DFT results

α-Al₂O₃(0001), hydroxylated, 15.3 bridging OH groups/nm², reaction O-AlEt2* + H2O2 → O-AlEt(OEt)* + H2O (oxidant's insertion; following O-H* + AlEt3 → O-AlEt2* + C2H6; the grafted Al is bonded to one O and one OH of the surface), 1.37 nm² cell
functional: RPBE//r2SCAN+rVV10
remark: not checked against measurements
pre-reaction adsorption energy, negative when bound: -0.30 eV
reaction energy from separated reactants to separated products: -4.06 eV
E(adsorbed products) − E(separated reactants), before desorption: -4.16 eV
desorption energy of the gas-phase product: 0.10 eV

α-cristobalite SiO₂ (101) slab, NH₂ coverage 4.9 nm⁻², etch step (*O)2SiF2 + HCl(g) → (*O)SiClF2 + *OH (HCl breaking the Si-O back bond; once the site has reacted with 1 HF), 1.63 nm² cell
functional: RPBE//r2SCAN+rVV10
remark: not checked against measurements; a proton is already shared or passed in the adsorbed state; the surface is metastable, as it has a lower form
initial-state adsorption energy E_ad (negative for binding): -0.29 eV

chlorine-terminated Ge(001)-2×1 surface, reaction PH3(g) + Cl* → PH2* + HCl(g) (exchange with a surface group; the two bonds swap partners) at a surface Ge atom, 2.56 nm² cell
functional: r2SCAN+rVV10
remark: not checked against measurements
pre-reaction adsorption energy, negative when bound: -0.14 eV
reaction energy from separated reactants to separated products: 0.13 eV
E(adsorbed products) − E(separated reactants), before desorption: 0.03 eV
desorption energy of the gas-phase product: 0.10 eV

(2×1) Si(100) with one chlorine atom chemisorbed on each atom of the surface dimers, etch step (*Si)2(*SiCl)SiCl + Cl2(g) → (*Si)2SiCl2 + *SiCl2 (Cl2 breaking the Si-Si dimer bond; biaxially strained by -2%), 1.14 nm² cell
functional: rev-vdW-DF2//r2SCAN+rVV10
remark: not checked against measurements
initial-state adsorption energy E_ad (negative for binding): -0.18 eV
relative energy of the product (separated reactants = 0): -1.20 eV